First-principles data

Formula; Space group; System; Theory; Remark; Result
amorphous InGaZnO₄; -; "In atom (neighbours O at 2.12, 2.26 and 2.49 Å; H at 1.88 Å; nearest metal Ga at 2.87 Å; 1.88 Å from the defect) with the most spin in its sphere at an O vacancy with one H 2.7 Å away (charge 0; as H on metal; the missing O was bonded to 1 In, 1 Ga and 1 Zn; the metals nearest to the vacant site are In at 2.0 Å, Zn at 2.1 Å, Zn at 2.3 Å, Zn at 3.1 Å and In at 3.2 Å)"; HSE06 on r2SCAN geometries; "not checked against measurements; a learned potential made the glass; the structure isn't a minimum in HSE06; it may ionize in a larger cell; this method's Ga and In couplings were 30 to 70% too small in two measured radicals; the isotropic part lacks core polarization; this form is never the stable one in HSE06"; "Fermi contact term for ¹¹⁵In 5292 MHz; ¹¹⁵In hyperfine interaction along the principal axis of weakest coupling 5220 MHz; middle eigenvalue of the In-115 hyperfine matrix (ordered by magnitude) 5227 MHz; ¹¹⁵In HFCC (largest-magnitude principal component) 5427 MHz"
gas-phase dissociative ionization e⁻ + Si(OMe)2(OiPr) → Si(OMe)2⁺ + OiPr + 2 e⁻; -; -; CCSD(T)//ωB97X-D3(BJ); not checked against measurements; reaction threshold energy from thermochemistry at 0 K 11.53 eV
Al₂Cu; #140; K-on-Al substitution (K(Al)); DFT-r2SCAN; not checked against measurements; solution energy of K relative to bulk K and bulk Al 2.69 eV
NH₂/NH-terminated β-Si₃N₄(0001) (6.0 NH₂ nm⁻², 6.0 NH nm⁻²); -; band of the antisymmetric Si-N stretch of NH bonded to two Si (one mode per cell) at the reacting site after the step N-H* + SiMe3Cl → N-SiMe3* + HCl, simulation cell of 1.5 nm²; DFT-PBEsol; "not checked against measurements; the product may have lower forms; rough, from few k-points"; integrated IR absorption intensity per cell, summed over both in-plane polarisations 120 km/mol
CuAu-I ordered InGaAs2; P-4m2; Ag on Ga's site, net spin 0 μB at charge 0 and 1 μB at charge -1; HSE06 + one-dimensional multiphonon theory; "the spin is unsure; from an extrapolated curve; other routes probably dominate; depends on where the coupling is taken; such values missed their lab check badly, and real capture can be far faster"; "direct MPE hole capture cross section at 300 K (initial charge -1) 1.8e-16 cm²; direct MPE hole capture cross section at 150 K (initial charge -1) 1.8e-16 cm²; direct MPE hole capture cross section at 450 K (initial charge -1) 1.6e-16 cm²; direct multiphonon hole capture coefficient at 300 K for the defect in charge state -1 3.2e-09 cm³/s; Ea of the hole-capture cross-section σp(T) around 300 K (initial charge state q = -1) 0.00 eV"
Si in place of Hf at the 180° domain wall on (010) in polar orthorhombic (Pca21) Hf0.5Zr0.5O2; -; with the tetragonal pattern kept and the polar layers in register, cations ordered in planes that alternate along c, at -1% biaxial strain across the polar axis, charge 0, defect at (0, 0, 0) of the non-polar parent's cell, one defect per 53 Å² of wall; PBEsol on r2SCAN+rVV10 geometries; "not checked against measurements; the wall slides freely from some places; the wall is held partway through a step, so it depends on the defects' spacing"; defect-to-DW binding energy (positive means attraction) 0.811 eV
Si dangling bond (backed by two O and one Si) with added S near the interface of SiO2 on Si(110); -; within non-crystalline SiO₂, 1.4 Å from interface no. 1; HISS; "one site in one model; shallow levels aren't counted; a lower structure may be missing; the passivant also bonds to other atoms"; "most stable defect charge state with the Fermi energy at the top of the silicon valence band 1 e; defect charge state with the Fermi level at the Si conduction band edge -1 e"
GaSb; #216; Zn_i at the 90° Sb-core Shockley partial, Burgers vector 1/6⟨112⟩, line along ⟨110⟩, glide plane (111), core structure: glide set, with the double-period reconstruction, one defect per 17.3 Å of line; HSE06 on r2SCAN geometries; "the same calculation in r2SCAN missed its lab check in Si; the core shifts or is rebuilt, so it depends on the defects' spacing; includes the potential of a charged line, which depends on the cell; an electronic state is unsure"; "dislocation binding energy for a Fermi level 0.1 eV above the valence band maximum, positive if attractive 0.65 eV; dislocation binding energy for a Fermi level 0.58 eV above the valence band maximum, positive if attractive 1.45 eV"